DFT results

| compound | case | method | remark | result |
|---|---|---|---|---|
| W(110) (clean surface) | reaction C4H9S* → C4H8 + SH* at a full inhibitor layer of butanethiol (bound by BuSH → C4H9S* + ½ H2; 6.1 per nm²), 1.48 nm² surface unit cell | optB88-vdW//r2SCAN+rVV10 | r2SCAN+rVV10 missed its lab check on layers' densities and losses | activation barrier 1.77 eV; largest barrier from a minimum on the path itself 2.01 eV; reaction energy (to the adsorbed products) 1.54 eV; reaction energy (to the separated products) 2.11 eV; desorption energy of the gaseous product 0.57 eV |
| bare TiN(100) slab | reaction Hf(MeCp)2Me2 → C14H19Hf* + H* (by C-H scission, with the H going to the surface's N; Hf(MeCp)2Me2 = dimethylbis(methylcyclopentadienyl)hafnium), 1.78 nm² surface unit cell | RPBE//r2SCAN+rVV10 | r2SCAN+rVV10 missed its lab check on barriers | activation barrier (from the adsorbed state) 1.55 eV; transition-state energy (relative to the separated reactants) 2.14 eV |